1. hydroxylated α-cristobalite SiO2(101) surface with a single-silanol density of 4.9 OH/nm², etch step (*O)2SiF2 + HF(g) + HF(g) → (*O)SiF3 + *OH + HF(g) (HF breaking the Si-O back bond, with a second HF as the proton's relay; once the site has reacted with 1 HF), 1.63 nm² supercell: rev-vdW-DF2//r²SCAN+rVV10 (remark: not checked against measurements) initial-state coadsorption energy E_coads for both molecules (negative values indicate binding) -1.30 eV, net reaction energy including product desorption, relative to the separated reactants -0.30 eV, lowest reaction energy found among the sites, separated reactants to separated products -0.44 eV, reaction energy before product desorption, relative to the separated reactants -0.78 eV, desorption energy of the volatile product 0.48 eV
2. β-Si3N4(0001) with surface group densities of 6.0 nm⁻² for NH2 and 6.0 nm⁻² for NH, etch step (*N)2(*NH)Hf(NH2) + HF(g) + H2O(g) → (*N)2(*NH)HfF + H2O(g) + NH3(g) (HF replacing NH2, with H2O as the proton's relay; Hf in place of the reacting Si atom; the site also has a dative bond to *NH), cell area 1.50 nm²: RPBE//r²SCAN+rVV10 (remark: not checked against measurements; a lower adsorbed state, with the proton already passed, may exist) E(slab with both reactants co-adsorbed) − E(slab) − ΣE(isolated molecules) -0.73 eV
3. Si(100)-(2×1), with one H on each dimer atom, etch step (*Si)2(*SiH)Si(OH) + H2O(g) + NH3(g) → (*Si)(*SiH)Si(OH)2 + *SiH + NH3(g) (H2O breaking the Si-Si back bond, with NH3 as the proton's relay), 1.18 nm² cell: rev-vdW-DF2//r²SCAN+rVV10 (remark: not checked against measurements) E(slab with both reactants co-adsorbed) − E(slab) − ΣE(isolated molecules) -1.04 eV, energy of the separated products relative to the separated reactants -0.32 eV, energy of the adsorbed products relative to the separated reactants -0.86 eV, desorption energy E_des of the volatile product 0.54 eV